DFT results

tetragonal Be2GeSiAs4 (I-4) was studied in DFT-PBEsol, where its formation energy per atom equals -0.18 eV per atom. Within r2SCAN+rVV10, the orthorhombic Y2RhNiAl (100) surface (Imm2) (6.2 Å film) is found to have a vacuum work function of 3.43 eV. S substituting for Te (site 6 of 6) in Be2HgZn3Te6 (Cm) (1 in 18) was studied in DFT-r2SCAN, where its lattice constant a equals 15.85 Å, its lattice parameter b equals 4.204 Å, its c lattice constant equals 10.08 Å, its mean dopant–neighbour distance over the 4 closest atoms equals 2.322 Å and its lattice volume change on a per-atom basis equals -2.026 %. the tetragonal Hf4VGa3 (100) surface (I4/mcm) (10.4 Å film) was studied in HSEsol, where its electronic density of states near the Fermi level (within about 0.2 eV) equals 0.639 states/eV per atom. Within DFT-r2SCAN, substitutional S on the N site (next to 6 V) in rhombohedral ZrTi2V2N5 (R-3m) (1 in 20) is found to have a lattice constant a of 3.038 Å, a c lattice constant of 37.47 Å, a mean dopant–neighbour distance over the 6 closest atoms of 2.385 Å and a lattice volume change on a per-atom basis of 3.747 %. The (10-11) surface of Ni3Cu2 (R-3m) (6.4 Å film) was studied in EAM (force field), where its surface energy equals 2.92 J m-2. Within DFT-r2SCAN, orthorhombic SrIrSi2Ge (Fmm2) is found to have an electronic density of states near the Fermi level (within about 0.4 eV) of 0.357 states/eV per atom and an E_mix (ref. SrIrGe3 and SrIrSi3, both I4mm) of -10.02 meV/atom. the brookite TiO2 (010) surface (4.6 Å film) was studied in DFT-HSE06, where its electron affinity equals 4.15 eV. Measurements on TiO2 (rutile, P42/mnm) find an electron affinity of 4 eV (single crystal, vacuum-reduced n-type, derived using Au work function 4.9 eV, Au Schottky barrier height). the tetragonal SrMnSb2 (101) surface (P4/nmm) (4.1 Å film) was studied in HSEsol (remark: not the ground state; doubtful: it includes the strain energy of another functional's geometry), where its surface energy equals 0.61 J m-2. Within vdW-DF, alpha-Sr2VO4 (I4/mmm) is found to have an electronic density of states near the Fermi level (within about 0.2 eV) of 0.317 states/eV per atom, a spin polarization around the Fermi energy of 83.74 % and a largest atomic spin magnetic moment of 0.759 μB. the orthorhombic Ta3W2C5 (010) surface (Immm) (8.8 Å film) was studied in r2SCAN+D3(BJ), where its vacuum work function equals 3.85 eV. Within rVV10, substitutional P on the S site (site 3 of 4) in orthorhombic TaNb2ReS8 (Imm2) (1 in 16) is found to have an electronic density of states near the Fermi level (within about 0.4 eV) of 0.417 states/eV per atom. Within PBEsol+DMFT, Zr substituting for Ni in Ni2SiO4 (Fd-3m) (1 in 16) is found to have a largest screened d-shell local moment in the paramagnetic phase of 1.894 μB and a highest instantaneous on-site magnetic moment of the d electrons of 1.926 μB. SnSiN2 (Ima2) was studied in DFT-PBEsol, where its formation energy per atom equals -0.58 eV per atom. Within DFT-PBEsol, a neutral Zr vacancy in ZrTa3Nb4 (P4/mmm) (32-atom cell) is found to have an electronic density of states near the Fermi level (within about 0.4 eV) of 1.269 states/eV per atom. Within DFT-HSE06, RbCaCl3 (P4/mbm) is found to have a formation energy per atom of -2.39 eV per atom. monoclinic Bi3InSe6 (P21/m) was studied in PET-OMat-S (machine-learned potential), where its formation energy per atom equals -0.35 eV per atom. Within DFT-HSE06, a neutral vacancy on the Rh sublattice in a sheet of GeRhTe3 (30-atom cell) (remark: doubtful: a missing or small moment may come from starting with too little spin, or none) is found to have a vacuum work function of 5.24 eV. Within rVV10, monoclinic Hf2PtSe4Te2 (Cm) is found to have an atomic volume of 26.5 A^3/atom. A neutral Cd-on-Zn antisite (next to 4 Se) in Cd4Zn2Se5Te (P3m1) (36-atom cell, from the pure elements) was studied in optB86b-vdW (remark: doubtful: it includes the strain energy of another functional's geometry), where its defect formation energy equals 0.01 eV. A neutral vacancy on the Hf sublattice in trigonal HfPtSe2Te2 (P-3m1) (24-atom cell) was studied in r2SCAN+rVV10, where its mean outward relaxation of the nearest neighbours around the defect equals -0.051 Å and its largest host-atom relaxation distance equals 0.054 Å. Within DFT-PBEsol, substitutional Al on the Mo site in cubic Cs2MoBr6 (Fm-3m) (1 in 4) is found to have an energy of substitution of -1.85 eV. Within PET-OMAD-S (machine-learned potential), substitutional Ag on the Ru site (site 2 of 2) in 9R-BaRuO3 (R-3m) (1 in 6) is found to have an energy of substitution of 3.03 eV. Within DFT-PBEsol, a neutral vacancy on the P sublattice (site 1 of 3) in rhombohedral ordered InP0.375As0.625 (R3m) (48-atom cell, from the pure elements) is found to have a defect formation energy of 2.34 eV. trigonal Mo3MnGa2C2 (P3m1) was studied in DFT-PBEsol, where its c13 equals 164.5 GPa, its c33 equals 323.9 GPa, its c44 equals 136.8 GPa, its largest atomic spin magnetic moment equals 1.573 μB, its Poisson's ratio (Voigt–Reuss–Hill average) equals 0.274 and its isotropic aggregate VP equals 6.422 km s⁻¹. Within AM05, the trigonal La3In2Ge (10-10) surface (P-3m1) (4.7 Å film) is found to have a vacuum work function of 2.72 eV. Within DFT (LDA), substitutional Al on the Si site (site 4 of 9) in monoclinic ordered Ge2.5Si4.5C (Pm) (1 in 18) (remark: doubtful: it includes the strain energy of another functional's geometry) is found to have an energy of substitution of 0.77 eV. Within rev-vdW-DF2, a neutral vacancy on the Ru sublattice (next to 8 Al, 2 Co and 4 Ru) in tetragonal NbRu3Co2Al4 (P4mm) (40-atom cell) is found to have an electronic density of states near the Fermi level (within about 0.4 eV) of 0.593 states/eV per atom. A neutral Pt-on-Au antisite defect (site 2 of 2) in tetragonal PtAu2Zn (I-4m2) (32-atom cell, from the pure elements) was studied in DFT-HSE06 (remark: doubtful: it includes the strain energy of another functional's geometry), where its defect formation energy equals -0.16 eV. Within DFT-HSE06, orthorhombic HfZrAs2S2 (Imm2) is found to have a computed E_gap of 0.00 eV. Within DFT-PBEsol, monoclinic Mg3HfMn2N6 (C2/m) (remark: not the ground state) is found to have a transverse acoustic velocity vT in polycrystalline form of 4.833 km s⁻¹ and a Debye temperature (elastic) of 746.0 K. Within DFT-PBEsol, a neutral vacancy on the Mo sublattice in tetragonal MoCuAl4 (I4/mmm) (24-atom cell) is found to have an electronic density of states near the Fermi level (within about 0.4 eV) of 0.362 states/eV per atom.